formula	space group	system	theory	computed band gap [eV]
cubic AgPdSc₂	Fm3̄m	-	HSEsol	0.00
rhombohedral ordered In₀.₅Ga₀.₅S₀.₇₅Se₀.₂₅	R3m	(0001) in-plane biaxial strain of +2%, no out-of-plane cell relaxation	r²SCAN0	2.24
SrInClBr2	P21/m	+1.2% biaxial strain in the (001) plane	DFT-HSE06	3.73
tetragonal Ru₂LaGeP	I4mm	+2% equibiaxial strain in (001)	DFT-HSE06	0.00